## α-quartz SiO₂ (P3₂21), substitutional arsenic on the silicon site neighboring substitutional boron on the silicon site, charge -1, spin 1/2, about C1 symmetry, nucleus: O with 1 B at 1.46 Å and 1 Si at 1.60 Å, 3.9 Å from the atom with the most spin
HSE06 results
remark: this charge is never the stable one
integrated p spin density inside the atomic PAW sphere: 0.023 electrons